DFT results

CoNiAsP (Pmm2) | PET-OMat-S (machine-learned potential) (remark: doubtful: the cell and its end members may not have kept one structure) | energy of mixing from CoNiAs2 and CoNiP2 in the Pmma structure: 14.53 meV/atom